Calculated properties

wolframite-type MgWO<sub>4</sub> by GGA-PBEsol → static dielectric constant 14 [observed: static permittivity = 18 (298 K, eps11 component, 5-500 kHz)]
Y2RuZnC in P4/mmm, +2% biaxial strain in the (100) plane by AM05 → density of states within about 0.2 eV of the Fermi level 0.327 states/eV per atom